{"formula": "stannite Cu2HgGeS4", "sg": "I-42m", "case": "P substituting for Hg, 1 in 4", "xc": "DFT-r2SCAN", "total spin moment per cell [Bohr magnetons]": 1, "maximum site-projected spin moment [Bohr magnetons]": 0.315}
{"formula": "NiTiSb", "sg": "F-43m", "xc": "TM", "electronic DOS in a window of about ±0.4 eV centered on the Fermi energy [states/eV per atom]": 1.147}
{"formula": "Sr2H2BrI", "sg": "P4mm", "case": "Se substituting for I, 1 in 8", "xc": "HISS", "theoretical largest spacing between adjacent energy levels near the Fermi level [eV]": 2.894, "theoretical electronic gap between occupied and empty levels [eV]": 2.156, "total spin moment per cell [Bohr magnetons]": 1, "maximum site-projected spin moment [Bohr magnetons]": 0.732}
{"formula": "AlAu5Mg4(110) slab", "sg": "P4/mmm", "case": "9.2 Å thick film", "xc": "r2SCAN+D3(BJ)-ATM", "electronic DOS in a window of about ±0.2 eV centered on the Fermi energy [states/eV per atom]": 0.308}
{"formula": "ZnNi3Ta2(10-10) slab", "sg": "P63/mmc", "case": "8.4 Å thick film", "xc": "DFT-r2SCAN", "mean nearest-neighbour distance [Å]": 2.466, "slab thickness between the outermost nuclei [Å]": 7.067, "closest atom–atom distance [Å]": 2.279}
{"formula": "MnSrCs2Br6", "sg": "P-3m1", "case": "V_Cs× center, simulation box of 30 atoms", "xc": "DFT-r2SCAN", "total spin moment per cell [Bohr magnetons]": 14, "maximum site-projected spin moment [Bohr magnetons]": 4.420}
{"formula": "SnVS4(110) slab", "sg": "Imma", "case": "7.4 Å thick film", "xc": "HSEsol", "theoretical band gap Eg [eV]": 0.00}
{"formula": "Mo2W2Ta", "sg": "R-3m", "case": "Ti_W center, 1/14 substitution", "xc": "r2SCAN+D3(BJ)-ATM", "electronic DOS in a window of about ±0.4 eV centered on the Fermi energy [states/eV per atom]": 0.428}